Crystal; System; Functional; dTS(H–Si) of the bond formed in the reaction [Å]; dTS(S–Si) of the bond formed in the reaction [Å]; dTS(S–H) of the bond cleaved in the reaction [Å]; Transition-state distance of the cleaved Si-Si bond [Å]; Minimum possible magnitude of the transition state's imaginary frequency [1/cm]
Si(100)-(2×1), with one OH and one H on each dimer, and every OH on the same side of the row; "reaction BuSH → SBu* + H* (by S-H scission, opening one of the surface's Si-Si bonds; BuSH = butanethiol), 1.18 nm² cell"; r2SCAN+rVV10; 2.01; 2.29; 1.47; 3.04; 523